First-principles data

formula & case & method & remark & result \\
\hline
bare W(110) & MoCl5 adsorbed on a full inhibitor layer of dichlorodimethylsilane (bound by SiMe2Cl2 → SiC2H6* + 2 Cl*; 2.0 per nm²), less one molecule per cell,, 1.48 nm² cell & r²SCAN+rVV10 & not checked against measurements; the inhibitors move aside, over an unknown barrier & molecular adsorption energy, E(surface + molecule) − E(surface) − E(molecule) -6.65 eV \\
amorphous Si$_{3}$N$_{4}$ with 4.3×10¹⁴ cm⁻² NH$_{2}$ and 4.3×10¹⁴ cm⁻² NH & reaction C2H2N3* + H* → triazole at a full inhibitor layer of 1,2,4-triazole (bound by triazole + NH2* → C2H2N3* + NH3; 3.4 per nm²), 1.16 nm² of surface per supercell & transition-state theory on rev-vdW-DF2//r²SCAN+rVV10 & r2SCAN+rVV10 missed its lab check on layers' densities and losses; a higher saddle may lie on the way; its edge-sharing tetrahedra may be unusually reactive; one patch of a glass that a learned potential made; the loss may only thin the layer; the slab has a lower form & log10(net TOF / s⁻¹) at 150 °C, without competing reactions -23.2; log10(net TOF / s⁻¹) at 250 °C, without competing reactions -15.4; log10(net TOF / s⁻¹) at 350 °C, without competing reactions -10.1; log10(net TOF / s⁻¹) at 450 °C, without competing reactions -6.3 \\